Computed values

[rev-vdW-DF2] CHC(C)CH* → CHCC* + CH* on Mo(111) (remark: this method missed its lab check; the barrier may be too low, as DFT didn't follow the whole path): activation barrier from the adsorbed reactant = 0.77 eV
[HSE06 ΔSCF on r2SCAN+rVV10 geometries] (101) face of alpha-cristobalite SiO2 with 2.4 O-bound trimethylsilyl groups and 2.4 OH groups per square nanometre, C atom (in C5H10O2; bonded to 4 C) of reacted tBuCOOH (turned into C6H13O2 (with CH3 from the slab, on Si)), surface coverage 0.61 nm⁻² (remark: its lab check passed, but had no case like this; one of several forms of this termination; other products may be lower): core-level C 1s binding energy (from the vacuum level of the adsorbate-free surface, calibrated to one measured line) = 290.27 eV
[r2SCAN ΔSCF on r2SCAN+rVV10 geometries] clean TiN(100) slab, Cl atom (in Cl3Si; bonded to Si) of reacted SiCl4 (split into Cl3Si (on Ti) and Cl (on Ti)), surface coverage 0.86 nm⁻² (remark: not checked against measurements; other products may be lower): initial-state part of the Cl 2p3/2 shift (relative to Cl bonded to Si in gaseous SiCl4, after adding the adsorbate-free surface's work function) = -2.23 eV
[HSE06 ΔSCF on r2SCAN geometries] sapphire (Al2O3), carbon interstitial, charge +4, atom: O with 1 C at 1.43 Å and 3 Al at 1.93 to 2.16 Å, 1.4 Å from the defect (remark: such values missed their lab check; metastable, as the same atoms form a lower defect): core-level O 1s binding-energy shift (relative to the perfect crystal) = 3.72 eV
[LAK on r2SCAN geometries] InGaZnO4 in the amorphous phase, O atom (bonded to 3 In and 1 Zn; 3.41 Å from the defect) at an O vacancy (charge 0; the missing O was bonded to 2 Ga and 1 Zn; nearest metals Ga at 1.6 Å, Ga at 1.6 Å, Zn at 2.0 Å, Zn at 3.8 Å and In at 3.8 Å) (remark: such values missed their lab check; a learned potential made the glass): quadrupole coupling C_Q of ¹⁷O = 2.34 MHz
[HSE06 hybrid DFT] monoclinic HfO2, oxygen vacancy next to a titanium-on-hafnium substitution, charge +1, spin 1/2, on the O site with 3 Hf at a mean 2.08 Å, about C1 symmetry, nucleus: Ti with 6 O at 1.96 to 2.28 Å, part of the defect and with the most spin: net spin on the atom (in its Voronoi cell) = 0.877 electrons, net s spin on the atom (in its PAW sphere) = 0.009 electrons, net p spin on the atom (in its PAW sphere) = 0.009 electrons, net d spin on the atom (in its PAW sphere) = 0.800 electrons
[rev-vdW-DF2//r2SCAN+rVV10] 4H-SiC(0001), with one H on each top Si atom, after replacing 3.1 H per nm² by F, periodic surface cell, 0.98 nm² in area (remark: on the hexagonally stacked one of this polytype's two terraces; r2SCAN+rVV10 missed its lab check on level shifts): shift of the vacuum level from the unmodified surface (against the potential deep in the slab) = 0.53 eV
[r2SCAN-D4//ωB97X-D3(BJ)] gas-phase dissociative ionization e⁻ + MoO2Cl(NMe2) → MoO2Cl + NMe2⁺ + 2 e⁻ (remark: not checked against measurements; a ground state's spin is unsure; the ion is taken intact, though it has a lower isomer): thermochemical threshold energy at 0 K = 12.24 eV
[binary-encounter-Bethe (BEB) theory on Hartree-Fock orbitals with an ωB97M-V threshold] gaseous SOF, name: fluorooxosulfur (remark: not checked against measurements): peak total electron-impact ionization cross section = 4.88 Å², electron energy at the peak of the ionization cross section = 98 eV
[ωB97M-V//ωB97X-D3(BJ)] gaseous SiEt(NMe2)2⁺, cation of: bis(dimethylamido)(ethyl)silicon: ground-state spin multiplicity = 1
[CCSD(T)//ωB97X-D3(BJ)] gaseous CoHF2, name: difluorohydridocobalt (remark: not checked against measurements; not a one-electron transition, so may not be a spectrum's first strong band): anion vertical detachment energy = 3.96 eV
[PBE0-D3(BJ)] the gas-phase reaction AlCl2(OSiH3) → AlCl(OSiH3) + Cl (remark: not checked against measurements): bond dissociation enthalpy at 298 K = 474.7 kJ/mol, reaction entropy at 298 K and 1 bar = 145 J/(mol K)